DFT results

We ran a learned potential, in random cells that it relaxed and DFT didn't on IrNiNb (space group #44) (pair: Ir Ni) and found that its ordering energy E_ord calculated with an ML potential is 38 meV per atom.
When FeCuLuO4 (space group #8) (pair: Cu Fe) is calculated with a learned potential, in random cells that it relaxed and DFT didn't, the ordering energy E_ord calculated with an ML potential is -39 meV per atom.
We ran a learned potential, in random cells that it relaxed and DFT didn't on NaYCu2O4 (space group P4/mmm) (pair: Na Y) and found that its ordering energy E_ord calculated with an ML potential is 51 meV per atom.
We ran a learned potential, in random cells that it relaxed and DFT didn't on o-MnLiO2 (pair: Li Mn) and found that its ordering energy E_ord calculated with an ML potential is 66 meV per atom.
When ordered Na1.5Li0.5SO4 (space group #81) (pair: Li Na) is calculated with a learned potential, in random cells that it relaxed and DFT didn't, the ordering energy E_ord calculated with an ML potential is -8 meV per atom.
When Cd3LiKS4 (space group #160) (pair: Cd Li) is calculated with a learned potential, in random cells that it relaxed and DFT didn't, the ordering energy E_ord calculated with an ML potential is 39 meV per atom.
When AlCo2Si2 (space group #164) (pair: Al Si) is calculated with a learned potential, in random cells that it relaxed and DFT didn't, the ordering energy E_ord calculated with an ML potential is -4 meV per atom.
We ran a learned potential, in random cells that it relaxed and DFT didn't on VFe3Li4O8 (space group #166) (pair: Fe Li) and found that its ordering energy E_ord calculated with an ML potential is 35 meV per atom.